Computed values

compound; case; theory; remark; result
Σ13 (431)[-111] symmetric tilt grain boundary in fluorite NiSi2; -; GGA-PBEsol; not checked against measurements; work of separation per unit area 1.94 J m⁻²
the Σ33 (118)[1-10] symmetric tilt grain boundary in fcc Cu; -; GGA-PBEsol; "not checked against measurements; a lower structure may exist; may depend on the cell's size"; work of separation per unit area 3.26 J m⁻²
fcc-Ir(001)/N/fcc-Ir(001) with an interfacial N areal density of 6.8 nm⁻²; listed in order from bottom to top, close-packed rows aligned in plane; r2SCAN meta-GGA; "this method missed its lab check; an idealized interface"; W_sep,min 3.69 J m⁻²
Σ53 (6-41)[11-2] symmetric tilt grain boundary in CsCl-type RhAl; -; RPBE; not checked against measurements; work of separation per unit area 2.27 J m⁻²